Calculated properties

crystal & symmetry & theory & energy of formation [eV/atom] \\
\hline
elpasolite K₂NaScF₆ & No. 225 & HSE & -3.5 \\